Compound; Case; Theory; Remark; Result
3C-SiC (F-43m) containing 3.0×10²¹ cm⁻³ of substitutional Pb_Si (6.25% of the Si sublattice); periodic array of neutral dopants, at the undoped r2SCAN lattice, no spin-orbit coupling; HSE06 on r2SCAN geometries; not checked against measurements; "zone-folding-corrected conduction-band group velocity relative to the undoped band's, at the Fermi level that one electron per dopant would give 0.97; spectral weight retained by the unfolded CB at the energy that one electron per dopant would fill it to 95 %; contribution of lead orbitals to the conduction band at the hypothetical Fermi surface for one electron per dopant 6.4 %; pre-doping CB weight on the replaced atom at E_F for 1 e⁻ per dopant 4.7 %"
substitutionally Ga-doped w-CdS (P6₃mc), Ga_Cd at 1.39% site fraction of the Cd sublattice, 2.8×10²⁰ cm⁻³; periodic array of neutral dopants, at the undoped r2SCAN+rVV10 lattice, no spin-orbit coupling; r²SCAN; not checked against measurements; "ratio of doped to pristine band group velocity at the Fermi level, with supercell folding corrected for 0.99; retained spectral weight (unfolded band, Fermi surface) 95 %; fraction of the band's weight on gallium at the Fermi surface 2.7 %; projection of the pristine host band onto the atom the dopant replaces, at the Fermi surface 0.7 %"
magnesium-doped GaAlAs₂ (P-4m2) containing 3.4×10²⁰ cm⁻³ of substitutional Mg_Al (3.12% of that sublattice); ordered alloy, periodic array of neutral dopants, at the undoped r2SCAN lattice, no spin-orbit coupling; LAK on r2SCAN geometries; not checked against measurements; "ratio of doped to pristine band group velocity at the Fermi level, with supercell folding corrected for 0.94; retained spectral weight (unfolded band, Fermi surface) 89 %; fraction of the band's weight on magnesium at the Fermi surface 0.7 %; projection of the pristine host band onto the atom the dopant replaces, at the Fermi surface 0.3 %"
germanium-doped c-BN (F-43m) (Ge on 1.56% of B sites, 1.3×10²¹ Ge atoms per cm³); periodic array of neutral dopants, at the undoped r2SCAN lattice, no spin-orbit coupling; LAK on r2SCAN geometries; not checked against measurements; "ratio of doped to pristine band group velocity at the Fermi level, with supercell folding corrected for 0.99; retained spectral weight (unfolded band, Fermi surface) 97 %; fraction of the band's weight on germanium at the Fermi surface 6.6 %; projection of the pristine host band onto the atom the dopant replaces, at the Fermi surface 1.0 %"
O-doped 2H-MoSe₂ (P63/mmc) with 2.08% of Se sites substituted (6.7×10²⁰ cm⁻³); bulk layered crystal, periodic array of neutral dopants, at the undoped r2SCAN+rVV10 lattice, no spin-orbit coupling; HSE06 on r2SCAN+rVV10 geometries; not checked against measurements; "zone-folding-corrected conduction-band group velocity relative to the undoped band's, at the Fermi level that one electron per dopant would give 0.92; spectral weight retained by the unfolded CB at the energy that one electron per dopant would fill it to 85 %; contribution of oxygen orbitals to the conduction band at the hypothetical Fermi surface for one electron per dopant 0.5 %; pre-doping CB weight on the replaced atom at E_F for 1 e⁻ per dopant 0.5 %"
rhombohedral (R3m) InGaZnO₄ in which 6.25% of the In is replaced by Lu ([Lu] = 7.7×10²⁰ cm⁻³); crystal with Ga and Zn in separate layers, periodic array of neutral dopants, at the undoped r2SCAN lattice, no spin-orbit coupling; r²SCAN; not checked against measurements; "zone-folding-corrected conduction-band group velocity relative to the undoped band's, at the Fermi level that one electron per dopant would give 1; spectral weight retained by the unfolded CB at the energy that one electron per dopant would fill it to 98 %; contribution of lutetium orbitals to the conduction band at the hypothetical Fermi surface for one electron per dopant 0.5 %; pre-doping CB weight on the replaced atom at E_F for 1 e⁻ per dopant 1.8 %"
bulk GaN (P63mc) in which titanium occupies 2.78% of the gallium positions (impurity density 1.2×10²¹ cm⁻³); periodic array of neutral dopants, at the undoped r2SCAN lattice, site symmetry m, no spin-orbit coupling; HSE06 on r2SCAN geometries; "not checked against measurements; another form is close in energy, and other methods may prefer it"; "zone-folding-corrected conduction-band group velocity relative to the undoped band's, at the Fermi level that one electron per dopant would give 0.97; spectral weight retained by the unfolded CB at the energy that one electron per dopant would fill it to 95 %; contribution of titanium orbitals to the conduction band at the hypothetical Fermi surface for one electron per dopant 3.0 %; pre-doping CB weight on the replaced atom at E_F for 1 e⁻ per dopant 1.0 %"
rutile GeO2 (P42/mnm) with Ta on 2.08% of the Ge sites (7.5×10²⁰ cm⁻³); periodic array of neutral dopants, at the undoped r2SCAN lattice, no spin-orbit coupling; TASK on r2SCAN geometries; not checked against measurements; "zone-folding-corrected conduction-band group velocity relative to the undoped band's, at the Fermi level that one electron per dopant would give 0.99; spectral weight retained by the unfolded CB at the energy that one electron per dopant would fill it to 97 %; contribution of tantalum orbitals to the conduction band at the hypothetical Fermi surface for one electron per dopant 0.2 %; pre-doping CB weight on the replaced atom at E_F for 1 e⁻ per dopant 1.2 %"
cadmium-doped GaAlAs₂ (P-4m2) containing 6.8×10²⁰ cm⁻³ of substitutional Cd_Al (6.25% of that sublattice); ordered alloy, periodic array of neutral dopants, at the undoped r2SCAN lattice, no spin-orbit coupling; r²SCAN; not checked against measurements; "ratio of doped to pristine band group velocity at the Fermi level, with supercell folding corrected for 0.95; retained spectral weight (unfolded band, Fermi surface) 82 %; fraction of the band's weight on cadmium at the Fermi surface 4.5 %; projection of the pristine host band onto the atom the dopant replaces, at the Fermi surface 0.5 %"
rutile GeO2 (P42/mnm) with Ti on 6.25% of the Ge sites (2.2×10²¹ cm⁻³); periodic array of neutral dopants, at the undoped r2SCAN lattice, no spin-orbit coupling; HSE06 on r2SCAN geometries; not checked against measurements; "zone-folding-corrected conduction-band group velocity relative to the undoped band's, at the Fermi level that one electron per dopant would give 1; spectral weight retained by the unfolded CB at the energy that one electron per dopant would fill it to 89 %; contribution of titanium orbitals to the conduction band at the hypothetical Fermi surface for one electron per dopant 2.4 %; pre-doping CB weight on the replaced atom at E_F for 1 e⁻ per dopant 3.4 %"
Zn2SnO4 (P4122) with Sb on 6.25% of the Sn sites (7.7×10²⁰ cm⁻³); periodic array of neutral dopants, at the undoped r2SCAN lattice, no spin-orbit coupling; TASK on r2SCAN geometries; not checked against measurements; "ratio of doped to pristine band group velocity at the Fermi level, with supercell folding corrected for 0.99; retained spectral weight (unfolded band, Fermi surface) 92 %; fraction of the band's weight on antimony at the Fermi surface 7.3 %; projection of the pristine host band onto the atom the dopant replaces, at the Fermi surface 1.5 %"
heavily doped GaAs (F-43m) with 3.12% substitution of Ga by Ti ([Ti] = 6.9×10²⁰ cm⁻³); periodic array of neutral dopants, at the undoped r2SCAN lattice, site symmetry -42m, no spin-orbit coupling; TASK on r2SCAN geometries; "not checked against measurements; another form is close in energy, and other methods may prefer it"; "zone-folding-corrected conduction-band group velocity relative to the undoped band's, at the Fermi level that one electron per dopant would give 0.89; spectral weight retained by the unfolded CB at the energy that one electron per dopant would fill it to 75 %; contribution of titanium orbitals to the conduction band at the hypothetical Fermi surface for one electron per dopant 9.8 %; pre-doping CB weight on the replaced atom at E_F for 1 e⁻ per dopant 1.9 %"